Simulation summary

harmonic transition-state theory on RPBE//rev-vdW-DF2 gives the elementary step CN* -> C* + N* on the Ru(0001) surface (remark: the barrier may be too low, as DFT didn't follow the whole path) a log10 of the forward rate constant in s⁻¹ (200 °C) of -2.3, a log10 of the forward rate constant in s⁻¹ (300 °C) of 0.3, a log10 of the forward rate constant in s⁻¹ (400 °C) of 2.2 and a log10 of the backward rate constant in s⁻¹ (300 °C, per site at unit coverages) of -5.8.
r2SCAN-D4/SMD//B3LYP-D4 predicts that the aqueous oxidation of the Si-Si bond of Si(SiH3)(OH)2-SiH3 (a cluster model of silicon) by H2O2 with H3O⁺ (3 further explicit waters, etchant at 1 mol/L, its parts already together, multistep oxidation) (remark: this method missed its lab check; in ωB97M-V/SMD it lies below a neighboring minimum, so is no barrier from that side) has a Gibbs energy of the first transition state relative to the separated reactants (Si-O forms and H transfer, 25 °C) of 36.2 kJ/mol.
r2SCAN+rVV10 predicts that the band of the C-H stretch of CH2 bonded to C and N (the higher in wavenumber of 2 such; one mode per cell) at the reacting site after the step Hf(NEtMe)4 → Hf(NEtMe)3* + NEtMe* on bare α-quartz SiO2(0001), closed by siloxane bridges (1.4 nm² cell) (remark: such values missed their lab check in r2SCAN+rVV10; the product may have lower forms) has a harmonic wavenumber of 2987 cm-1, an anharmonic wavenumber (Morse estimate) of 2847 cm-1 and a harmonic wavenumber with D in place of H of 2207 cm-1.
optB88-vdW//rev-vdW-DF2 predicts that SiH2Cl* → SiH2* + Cl* on the Si-terminated tetragonal WSi2(112) surface (remark: not checked against measurements) has a reaction energy (each species adsorbed separately) of -0.44 eV.
ωB97M-V//ωB97X-D3(BJ) gives gaseous BHCl (name: chlorohydridoboron) a B 2p share of the extra electron's orbital in the relaxed anion of 49 %, a B 2s share of the extra electron's orbital in the relaxed anion of 30 %, a Cl 3p share of the extra electron's orbital in the relaxed anion of 9 %, a share of the extra electron's orbital in the relaxed anion that lies outside the free atoms' occupied shells of 8 % and a root-mean-square radius of the extra electron's orbital in the relaxed anion of 1.7 Å.
HSE06 on r2SCAN geometries gives a Zn atom (bonded to 5 O; 3.61 Å from the defect) at an O vacancy (charge 0; the missing O was bonded to 1 In, 1 Ga and 2 Zn; nearest metals Zn at 1.5 Å, Ga at 1.7 Å, In at 1.9 Å, Zn at 2.6 Å and Zn at 3.6 Å) in amorphous InGaZnO_x (In/Ga/Zn molar ratio 2/1/2) (remark: such values missed their lab check; a learned potential made the glass) a quadrupole coupling C_Q of ⁶⁷Zn of 15.7 MHz.
r2SCAN+rVV10 predicts that Si-doped monoclinic Hf0.5Zr0.5O2 (P21/c) with 6.25% of cation sites substituted (coherent with the (001) plane of the polar phase at +1% biaxial strain, in its own most stable orientation, one SQS supercell (Hf15Zr15Si2O64)) has a volume per cation site of 34.37 Å³ and a mean in-plane stress (positive if tensile) of -1.4 GPa.
rev-vdW-DF2 predicts that decomposition of adsorbed RhCl(PF3)2 to adsorbed RhCl(PF3) and adsorbed PF3 on Rh(111) with 6.4 preadsorbed Cl atoms per nm² (A = 1.57 nm²) (remark: this method missed its lab check on clean surfaces' barriers; the saddle has no imaginary mode on a rigid slab; the saddle is mainly another motion than the bond's breaking) has an activation barrier from the adsorbed reactant of 1.29 eV and an energy of the transition state less that on the clean surface, both relative to the gas of 2.57 eV.
transition-state theory on HSE06-D3(BJ)//r2SCAN+rVV10 gives the reaction MoF6 → MoF5* + F* (opening one of the surface's Si-N bonds) on amorphous Si2N2O with 1.7 NH2, 3.4 OH and 3.4 NH per nm² (1.18 nm² cell, gas at 10 Pa) (remark: r2SCAN+rVV10 missed its lab check on sticking probabilities; a higher saddle may lie on the way; includes a surface proton's move; its edge-sharing tetrahedra may be unusually reactive; one patch of a glass that a learned potential made; the slab has a lower form; with estimated vibrations) a log10 of the rate constant of the reaction from the adsorbed state in s⁻¹ (250 °C) of -2.8.
a collision-limit estimate on r2SCAN-D4//PBE0-D3(BJ) predicts that the gas-phase reaction IrCp(CO)(N2) → IrCp(N2) + CO (remark: not checked against measurements) has a log10 of an upper bound on the high-pressure rate constant in s⁻¹ (200 °C) of -13.0, a log10 of an upper bound on the high-pressure rate constant in s⁻¹ (300 °C) of -7.5 and a log10 of an upper bound on the high-pressure rate constant in s⁻¹ (400 °C) of -3.7.
hybrid DFT (HSE06) predicts that a Cl-for-O substitution in YAG (YAG) (remark: a lower state may be missing; a charge may not be stable; this method missed its lab check on levels) has a zero phonon line (hole capture at charge 0) of 5.95 eV, a relaxation energy (hole capture at charge 0) of 0.95 eV, a mean phonon energy (hole capture at charge 0) of 62 meV, a lower bound on the Huang Rhys factor (hole capture at charge 0) of 15.2, a classical barrier to nonradiative capture (hole capture at charge 0) of 6.62 eV and an emission peak if radiative (hole capture at charge 0) of 5.00 eV.
PBEsol + a wind-force scattering model gives the Al solute–vacancy exchange jump into a neighboring Ag site of cubic silver (space group Fm-3m, no. 225) (d = 2.9 Å, Δ(x, y, z) = (0, 0.5, 0.5) in fractional coordinates) (remark: the same calculation in r2SCAN missed its lab check) an electron-wind coefficient K, the wind's effective charge times the resistivity (negative if pushed along the electron flow) (current along the jump) of -224 μΩ cm.
r2SCAN+rVV10 predicts that the reaction [C4H7O]* + Mo(cht)(CO)3 → [C4H7O]Mo(cht)(CO)2* + CO (Mo(cht)(CO)3 = tricarbonyl(cycloheptatriene)molybdenum) at a full inhibitor layer of butanal (bound by butanal → C4H7O* + ½ H2; 5.6 per nm²), less one molecule per cell, on clean (100) surface of TiN (supercell area of 1.78 nm²) (remark: not checked against measurements; a spectator ligand has slipped on or left its metal; from a constrained structure, not a true saddle) has a transition-state energy (relative to the separated reactants) of 1.08 eV and an activation barrier (from the adsorbed state) of 1.75 eV.
DFT (r2SCAN) gives the coincidence interface of Ir(111) with O-terminated α-quartz SiO2(0001) (matched at 13:4 surface cells, rotated by 13.9°, SiO2 strained by -0.4% and -0.4%) (remark: an idealized interface; the partner has distorted) a shortest Ir-O distance across the interface of 1.94 Å and a shortest Ir-Si distance across the interface of 3.01 Å.
ωB97M-V/C-PCM//B3LYP-D4 gives the aqueous cleavage of the Si-C bond of Si(OH)3-CH2SiH3 (a cluster model of SiC or SiCO) by NH2O⁻ (3 further explicit waters, etchant at 1 mol/L, associative path) (remark: this method missed its lab check) a Gibbs energy of the reactant complex relative to the separated reactants (25 °C) of -32.9 kJ/mol, a Gibbs energy of the first transition state relative to the separated reactants (Si-O forms, 25 °C) of 19.2 kJ/mol, a Gibbs energy of the intermediate relative to the separated reactants (adduct, 25 °C) of 6.1 kJ/mol, a Gibbs energy of the second transition state relative to the separated reactants (Si-C breaks and H transfer, 25 °C) of 92.0 kJ/mol and a Gibbs energy of the product complex relative to the separated reactants (25 °C) of -90.2 kJ/mol.
DFT-LDA gives polar o-HfO2 with 6.25% of the cations replaced by Ti (σ = 0, Hf30Ti2O64 SQS (one configuration), monodomain, direction 1 = longest axis, direction 3 = +P defined from the fluorite structure) (remark: not checked against measurements) a piezoelectric constant e33 of -1.51 C/m², a piezoelectric constant e31 of -1.57 C/m², a piezoelectric constant e32 of -1.52 C/m², a piezoelectric constant e15 of -0.25 C/m² and a piezoelectric constant e24 of 0.76 C/m².